DFT results

monoclinic IGZO (InGaZnO4) in P2/m, indium–oxygen divacancy (VIn–VO), Ga and Zn ordered in rows, charge 0, spin 1/2, on the In site with 6 O at a mean 2.19 Å and the O site with 3 In and 1 Zn at a mean 2.12 Å, about Cs symmetry, nucleus: In with 6 O at 2.15 to 2.21 Å, 3.82 Å from the atom with the most spin / DD-PBE0 on HSE06 geometries / e²Qq/h of ¹¹⁵In 146 MHz / net unpaired spin inside the atomic Voronoi polyhedron 0.000 electrons
bixbyite In2O3 in Ia-3, interstitial H next to interstitial O, charge 0, spin 1/2, about C1 symmetry, nucleus: In with 6 O at 2.13 to 2.26 Å, 2.5 Å from the atom with the most spin / DD-PBE0 on HSE06 geometries (remark: this charge is never the stable one) / e²Qq/h of ¹¹⁵In 162 MHz / net unpaired spin inside the atomic Voronoi polyhedron -0.004 electrons